At the r2SCAN level, In-for-Ru substitution in amorphous Ru50Zr50 (averaged over the different sites) (remark: a learned potential made the glass) shows a QTAIM charge of In of -0.56 e, a Bader atomic volume of In of 21.7 Å^3, a local magnetic moment of In of 0 μB and a shortest In–X distance (X = any atom) of 2.74 Å.

At the r2SCAN on r2SCAN+rVV10 geometries level, a surface In atom (bonded to 5 O; 1.5 Å below the adsorbate-free surface's top heavy atom) beside the adsorbed product of the step O-GaEt2* + H2O → O-GaEt(OH)* + C2H6 (earlier: GaEt3 binds at O-H and loses Et as C2H6) on hydroxylated (111) surface of bixbyite-type In2O3 with a bridging OH coverage of 3.4 nm⁻² (areal coverage of 0.56 per square nanometer) (remark: the product may have lower forms) shows an initial-state Bader charge of In (no core hole) of 1.88 e and a q_Bader(In) with the core hole (hole charge included) of 2.28 e.